Computed values

G0W0@ωB97X-D3(BJ)//ωB97X-D3(BJ) run on gaseous ZrH3Cl, name: chlorotrihydridozirconium (remark: not checked against measurements) finished: binding energy of occupied level 1 (counted from the highest, with levels of like energy grouped) = 11.2 eV, binding energy of occupied level 2 (counted from the highest, with levels of like energy grouped) = 11.7 eV, binding energy of occupied level 3 (counted from the highest, with levels of like energy grouped) = 12.6 eV, binding energy of occupied level 4 (counted from the highest, with levels of like energy grouped) = 13.4 eV, binding energy of occupied level 5 (counted from the highest, with levels of like energy grouped) = 24.8 eV, binding energy of occupied level 6 (counted from the highest, with levels of like energy grouped) = 38.3 eV
r²SCAN ΔSCF on r²SCAN+rVV10 geometries run on bare amorphous HfO2, surface O atom (bonded to 2 Hf, and to Hf of the adsorbate; 0.5 Å below the adsorbate-free surface's top heavy atom) beside reacted HfCl4 (split into Cl3Hf (on Hf and O) and Cl (on Hf)), coverage 0.84 per nm² (remark: its lab check passed, but had no case like this; one small patch, and a learned potential made the glass; other products may be lower) finished: core-level O 1s binding energy (from the vacuum level of the adsorbate-free surface, calibrated to one measured line) = 536.00 eV, core-level O 1s binding-energy shift (relative to the substrate's own line) = 0.40 eV, initial-state part of the O 1s shift (relative to the substrate's own line) = 0.34 eV, final-state (screening) part of the O 1s shift (relative to the substrate's own line) = 0.06 eV
r²SCAN+rVV10 run on uncovered (0001) face of cobalt, band of the C-C stretch of CH bonded to two C (mixed with the bend of CH bonded to two C and Co; the highest in wavenumber of 4 such; 2 modes per cell) at the reacting site after the step aniline → NHPh* + H* (aniline dissociates at a bond to H), 0.8 nm² cell (remark: the product may have lower forms) finished: mean length of the stretching bonds = 1.435 Å, Cartesian force constant between the bond's two atoms (along the bond) = 25.5 eV/Å², share of the named motion in the band = 38 %
rev-vdW-DF2 run on H-terminated Si(110) (apart from the reaction site), band of the bend of SiH bonded to Ge and two Si (2 modes per cell) beside the reacting site before the step B2H6(g) → BH3* + BH3(g) (at two bonded surface atoms (bare Ge and bare Ge)), 1.3 nm² cell (remark: not checked against measurements) finished: infrared intensity (per cell, field normal to the surface) = 1.3 km/mol
r²SCAN+rVV10 run on bare β-Si3N4(0001), surface Si atom (bonded to H and 3 N; 0.2 Å below the adsorbate-free surface's top heavy atom; Si-N 1.74 to 1.77 Å; one of 2 alike) beside reacted trisilylamine (split into H6NSi3 (on N and Si) and 3 × H (on Si)), coverage 0.67 per nm² (remark: the surface is metastable, as it has a lower form; other products may be lower) finished: bond length Si-H = 1.47 Å
r²SCAN+rVV10 run on hydroxylated α-cristobalite SiO2(101) (single silanols, 4.9 OH/nm²), band of the O-H stretch of weakly hydrogen-bonded OH bonded to Hf (one mode per cell) at the reacting site after the step O-Hf(C5H5)(NMe2)(OH)* + H2O → O-Hf(C5H5)(OH)2* + HNMe2 (earlier: HfCp(NMe2)3 binds at O-H and loses NMe2 as HNMe2, then H2O replaces the grafted group's NMe2 with OH, releasing HNMe2), 1.6 nm² cell (remark: the product may have lower forms) finished: mean length of the stretching bonds = 0.968 Å, Cartesian force constant between the bond's two atoms (along the bond) = 47.1 eV/Å², hydrogen-bond length from H to O = 2.26 Å
optB88-vdW//rev-vdW-DF2 run on the reaction Cu(hfac)(cod)* → Cu(cyclo[CH2CH2CHCHCH2CHCHCH])(hfac)* + H* on Al-terminated θ-CuAl2(001) precovered with 21.9 Cu per nm², 1.83 nm² cell, cod: 1,5-cyclooctadiene, hfac: hexafluoroacetylacetonate (remark: the same calculation in rev-vdW-DF2 missed its lab check on clean surfaces' barriers; the barrier may be far too high, as the path may not begin at the reactant's lowest pose; counts from the reactant's rearranged layer; the top may be too high, as its layer is in a higher form than the reactant's; the layer is metastable) finished: energy of the transition state relative to the gas-phase reactant = -1.14 eV
LAK ΔSCF on r²SCAN geometries run on amorphous In-Zn oxide (In:Zn = 2:1), O atom (neighbours Zn at 1.98 Å (which has 4 O), In at 2.10 Å (6 O), Zn at 2.11 Å (5 O), In at 2.15 Å (7 O)), defect-free, quenched sample 4 (remark: not checked against measurements; a learned potential made the glass) finished: core-level O 1s binding-energy shift (relative to its element's mean in the defect-free film) = -0.28 eV